Computed values

Zr6ON2 in Pnnm
functional: r²SCAN
ρ_calc: 6.77 g/cm3
E_compound − E_competing phases: 35 meV per atom
energy of cohesion: 6.72 eV atom⁻¹
Fermi-level density of states: 0.70 per eV per atom

NaBa3Nd3Si6O20 in Ama2
functional: r²SCAN
ρ_calc: 4.46 g/cm3
E_compound − E_competing phases: 1 meV per atom

LiAg4 in I4/mmm
functional: r²SCAN
ρ_calc: 8.70 g/cm3
E_compound − E_competing phases: 35 meV per atom
energy of cohesion: 2.67 eV atom⁻¹
Fermi-level density of states: 0.28 per eV per atom

Na4NiRuO6 in C2
functional: r2SCAN+U
ρ_calc: 4.45 g/cm3
E_compound − E_competing phases: 25 meV per atom